Al (space group Fm-3m), Cu-B pair (Cu on Al's site and interstitial B), 108-site supercell | PBEsol on rescaled r2SCAN geometries (remark: not checked against measurements; takes r2SCAN's k-mesh correction, which is too large for this functional; may not be converged with the k-mesh; only an order of magnitude, with no vibrational entropy) | common logarithm of the equilibrium pair formation constant at 100 °C (pairs over the product of unbound solutes, each normalised per host atom, at infinite dilution): 2.1 | common logarithm of the equilibrium pair formation constant at 400 °C (pairs over the product of unbound solutes, each normalised per host atom, at infinite dilution): 1.9
Cu (space group Fm-3m), Si-C pair (Si on Cu's site and interstitial C), 108-site supercell | RPBE on rescaled r2SCAN geometries (remark: not checked against measurements; only an order of magnitude, with no vibrational entropy) | common logarithm of the equilibrium pair formation constant at 100 °C (pairs over the product of unbound solutes, each normalised per host atom, at infinite dilution): 3.2 | common logarithm of the equilibrium pair formation constant at 400 °C (pairs over the product of unbound solutes, each normalised per host atom, at infinite dilution): 2.2